Simulation summary

Crystal  Symmetry  System  Functional  Remark  Result
nitrogen incorporated in place of oxygen in the amorphous InGaZnO$_4$ network  -  O site, originally CN = 3 with r(O–In) = 2.05, 2.06, 2.12 Å, E$_C$ − E$_F$ = 0, w.r.t. ½N$_2$ and ½O$_2$  DD-PBE0  a learned potential made the glass; not checked against measurements, and a related check on crystals missed; one site in one model; includes a lasting rearrangement of the glass  formation energy (charge +1) 6.23 eV
the reaction N(CH3)2* + N2H4* → HN(CH3)2* + NH2NH* on Mo(321)  -  -  harmonic transition-state theory on optB88-vdW//rev-vdW-DF2  the same calculation in rev-vdW-DF2 missed its lab check on barriers; a much lower path may exist  log10 of the forward rate constant in s⁻¹ (200 °C, per site at unit coverages) 1.8; log10 of the forward rate constant in s⁻¹ (300 °C, per site at unit coverages) 3.6; log10 of the forward rate constant in s⁻¹ (400 °C, per site at unit coverages) 4.9; log10 of the backward rate constant in s⁻¹ (300 °C, per site at unit coverages) 4.5
alpha-quartz silica  -  substitutional Zr impurity at the Si site, charge -1, spin 1/2, about C2 symmetry, nucleus: O with 2 Si at 1.61 to 1.62 Å, 3.52 Å from the atom with the most spin, mean of 2 alike  DD-PBE0 on HSE06 geometries  a lower, rearranged state exists  isotropic ¹⁷O hyperfine coupling a -7.94 MHz; axial ¹⁷O hyperfine coupling b (A∥ = a + 2b) -0.59 MHz; quadrupole coupling eQVzz/h of ¹⁷O -5.60 MHz; net spin on the atom (in its Voronoi cell) 0.015 electrons
gas-phase reaction GaCl2(NHMe) → GaCl2 + NHMe  -  -  ωB97M(2)//PBE0-D3(BJ)  not checked against measurements  bond dissociation enthalpy at 298 K 342.0 kJ/mol
gaseous GaC8H18NO in the saturated vapor over solid Ga2(C6H12NO)2(Me)4 (C6H12NO has SMILES CC([O-])=NC(C)(C)C)  -  molecular crystal, space group P-1, hypothetical packing copied from the Al analogue  r2SCAN-D4//rev-vdW-DF2  the same calculation in rev-vdW-DF2 missed its lab check on differences between like compounds; melting and decomposition are ignored; this method overstates metal-organics' vapor pressures, on average over tenfold; a free molecule has an imaginary mode  mole fraction (at the temperature where the vapor pressure is 1 Torr) 1
GeAsSe  Pnna  substitutional I impurity at the Se site, chemical potentials referenced to the elemental phases  rev-vdW-DF2 with HSE06 band edges  not checked against measurements  formation energy with Fermi level in mid gap 0.80 eV; most stable charge with Fermi level in mid gap 1 e
fluorine substituting for oxygen in amorphous gallium zinc oxide with Ga:Zn = 5:1  -  O site, originally CN = 3 with r(O–Ga) = 1.84, 1.92, 1.96 Å, E$_C$ − E$_F$ = 0, w.r.t. ½F$_2$ and ½O$_2$  HSE06  a learned potential made the glass; not checked against measurements; one site in one model  formation energy (charge +1) 0.12 eV; formation energy (charge -1) 0.99 eV
cluster of 5 Co atoms on the clean W termination of WC(0001)  -  lowest-energy flat-lying configuration  r2SCAN+rVV10  -  shortest Co-Co distance within the cluster 2.49 Å; shortest distance to a surface W atom 2.41 Å; net Bader charge on the cluster -1.07 e; net Hirshfeld spin moment on the cluster 8.9 μB; adhesion energy against the free cluster frozen in this shape (positive if bound) 14.06 eV
SiO$_2$ on strain-free, (001)-oriented Si$_{0.5}$Ge$_{0.5}$  -  O atom (bonded to 2 Si at 1.63 to 1.67 Å with an angle of 117°; 3.1 Å from the defect's centre; 0.4 Å into the amorphous SiO2 from the interface) at a Ge dangling bond (backed by two Si and one Ge) (charge +1; 1.7 Å into the Si0.5Ge0.5 from the interface) in a stack  r2SCAN ΔSCF on HSE06 geometries  atoms' shifts narrowly missed their lab check; one small model of the interface; the alloy is an ordered stand-in; a final state kept from drawing electrons into an empty level  core-level O 1s binding-energy shift (relative to the mean line inside the amorphous SiO2 without the defect) -0.89 eV
4H-silicon carbide  P6$_3$mc  substitutional F impurity at the C site, 4H crystal, -1 charged defects at 1E20 cm^-3, F relaxes away from the C h-site, no scattering by free electrons or holes  r2SCAN + T-matrix and Boltzmann transport  this method missed its lab check on dopants that give free carriers  mean phonon-defect scattering rate from the mass change alone (2 THz) 0.0044 ns⁻¹; mean phonon-defect scattering rate from the mass change alone (3 THz) 0.023 ns⁻¹; mean phonon-defect scattering rate from the mass change alone (4 THz) 0.075 ns⁻¹; mean phonon-defect scattering rate from the mass change alone (6 THz) 0.44 ns⁻¹; mean phonon-defect scattering rate from the mass change alone (8 THz) 2.4 ns⁻¹; mean phonon-defect scattering rate from the mass change alone (12 THz) 2.5 ns⁻¹
the gas-phase dissociative ionization e⁻ + BMeBr → BBr + CH3⁺ + 2 e⁻  -  -  B2GP-PLYP-D3(BJ)//ωB97X-D3(BJ)  not checked against measurements  thermochemical threshold energy at 0 K 12.69 eV
m-hafnium oxide  -  substitutional P impurity at the O site, O site type: 3 × Hf at mean 2.08 Å, spin polarization 0 μB at q = +5 and 1 μB at q = +4, metastable minimum used for q = +4  DD-r2SCAN  it has rearranged away from the named sites; one charge is never the lowest (negative U); such values missed their lab check  relaxation energy (charge +5, from the geometry of charge +4) 2.60 eV; Huang Rhys factor (charge +5, from the geometry of charge +4) 48; effective phonon energy (charge +5, along the +5/+4 configuration coordinate) 52 meV; relaxation energy (charge +4, from the geometry of charge +5) 1.44 eV; Huang Rhys factor (charge +4, from the geometry of charge +5) 47; effective phonon energy (charge +4, along the +5/+4 configuration coordinate) 26 meV
amorphous indium zinc oxide with an atomic In:Zn ratio of 1:1  -  In atom (with a share of the trapped electrons; neighbours O at 2.12, 2.13, 2.17, 2.23 and 2.28 Å; nearest metal Zn at 2.82 Å; 2.1 Å from the defect) at an O vacancy (charge 0; the missing O was bonded to 3 In and 1 Zn; nearest metals Zn at 1.9 Å, In at 2.1 Å, In at 2.2 Å, In at 2.7 Å and Zn at 3.3 Å)  r2SCAN  a learned potential made the glass; the structure isn't a minimum in HSE06; it may ionize in a larger cell  gain of s electrons in the atom's sphere (relative to the same atom without the defect) 0.06
La-doped wurtzite AlN with La on 8.33% of cation sites  -  film orientation (0001), -3% biaxial strain, Al$_{44}$La$_4$N$_{48}$ simulation cell, one quasi-random structure  PBEsol  not checked against measurements  static permittivity perpendicular to c (at fixed strain) 9.74; static permittivity along c (at fixed strain) 11.71
two H sitting in one O vacancy of amorphous In-Ga-Zn oxide having In:Ga:Zn = 1:3:6  -  per-site values, averaged  DD-PBE0  a learned potential made the glass; not checked against measurements  reaction energy per H of filling the vacancy from H2 gas (negative if favourable) (charge 0 when empty and 0 when filled, Fermi level at the conduction band minimum) 0.02 eV; reaction energy per H of filling the vacancy from H2 gas (negative if favourable) (charge +2 when empty and 0 when filled, Fermi level at the conduction band minimum) -0.65 eV
single Ru adatom at a B step (with a triangular microfacet) of Ru(0001), with Si in every third edge site  -  -  PBEsol  the same calculation in r2SCAN+rVV10 missed its lab check on barriers; functionals disagree on its spin; the added element's arrangement is assumed  hopping barrier on the upper terrace 0.872 eV; hopping barrier along the step's foot 0.735 eV; barrier for descending the step by a hop, from its upper edge 0.821 eV; Ehrlich-Schwoebel barrier by a hop (descent saddle less terrace saddle) 0.090 eV; barrier for descending the step by exchange, from its upper edge 0.221 eV; Ehrlich-Schwoebel barrier by exchange (descent saddle less terrace saddle) -0.509 eV
a-Si$_3$N$_4$ with 4.3 NH$_2$/nm² and 4.3 NH/nm²  -  MoCl5 adsorbed on a full inhibitor layer of HCOOH (bound by HCOOH + NH2* → CHO2* + NH3; 4.3 per nm²), less one molecule per cell,, 1.16 nm² of surface per supercell  transition-state theory on rev-vdW-DF2//r2SCAN+rVV10  not checked against measurements; one patch of a glass that a learned potential made; the slab has a lower form; with estimated vibrations  Arrhenius activation energy of molecular desorption (400 °C) 1.12 eV; log10 of the rate constant of molecular desorption in s⁻¹ (250 °C) 6.8; log10 of the rate constant of molecular desorption in s⁻¹ (400 °C) 9.2; log10 of the rate constant of molecular desorption in s⁻¹ (550 °C) 10.7
two-atom system of uncharged As and Ag in free space  -  lowest-lying state found, classical elastic scattering, repulsive part of the interaction, As initially at rest, vs. Ag lab kinetic energy  scalar-relativistic r2SCAN  not checked against measurements  nuclear stopping cross section (at 244 eV) 526 eV Å²; nuclear stopping cross section (at 732 eV) 1030 eV Å²; nuclear stopping cross section (at 2440 eV) 1890 eV Å²; nuclear stopping cross section (at 7319 eV) 2980 eV Å²
Cl-for-Ti substitution at the coherent TiSi$_2$(C54)(001)/O-terminated SiO$_2$(α-quartz)(0001) interface  -  1 solute per 0.59 nm², 1:1 surface-cell coincidence, twist 0.1°, SiO$_2$ strain -2.9% and -3.4%, axes set so that a < b < c  PBEsol  not checked against measurements; an idealized interface, with no sites tried inside the SiO2; the solute relaxes over 1 Å off that site  segregation energy from a substitutional site in bulk TiSi2 (negative if bound) (most stable site) -3.71 eV
pristine C54 TiSi$_2$(001)  -  O atom (in O4Ru; bonded to Ru, and to Si and Ti of the surface; one of 4 alike) of reacted RuO4 (split into O3Ru (on Si and Ti) and O (on Si and Ti)), adsorption density 0.64 nm⁻²  PBEsol ΔSCF on r2SCAN+rVV10 geometries  not checked against measurements; the thin slab distorts; the surface is metastable, as it has a lower form; other products may be lower  core-level O 1s binding-energy shift (relative to O bonded to Ru in gaseous RuO4, after adding the adsorbate-free surface's work function) -4.87 eV
TaHCl⁺ formation from gaseous TaH$_2$Cl⁺ by neutral loss of H  -  -  ωB97M-V//ωB97X-D3(BJ)  not checked against measurements  dissociation energy at 0 K 2.95 eV
F-terminated wurtzite ZnO(10$\bar{1}$0) with 11.9 F/nm²  -  top Zn atom (originally bonded to 4 F and 1 O) carrying 2 OiPr (the surface has 2 F fewer), periodic surface cell, 1.34 nm² in area  r2SCAN+rVV10  the surface is metastable, as it has a lower form  Bader charge of the Zn atom 1.38 e; total Bader charge of the ligands -1.20 e; outward displacement of the Zn atom 0.11 Å; length of the Zn atom's shortest bond to the surface 2.04 Å; number of the Zn atom's remaining bonds to the surface 2
2H-tungsten diselenide  -  complex of a substitutional O impurity at the Se site and a substitutional O impurity at the Se site, 2H polytype, at the measured lattice, charge 0, atom: O with 3 W at 2.07 Å and 1 O at 2.35 Å, part of the defect  HSE06 ΔSCF on r2SCAN geometries  such values missed their lab check  core-level O 1s binding-energy shift (relative to O on Se's site at charge 0) -0.02 eV
alpha-alumina  -  complex of a substitutional N impurity at the O site and a substitutional N impurity at the O site, charge +2, spin 1, about C1 symmetry, nucleus: O with 4 Al at 1.85 to 2.01 Å, 3.24 Å from the atom with the most spin  HSE06  -  isotropic ¹⁷O hyperfine coupling a -5.53 MHz; axial ¹⁷O hyperfine coupling b (A∥ = a + 2b) -2.48 MHz; quadrupole coupling eQVzz/h of ¹⁷O 2.31 MHz; field-gradient asymmetry η 0.40; net spin on the atom (in its Voronoi cell) 0.026 electrons; net s spin on the atom (in its PAW sphere) 0.001 electrons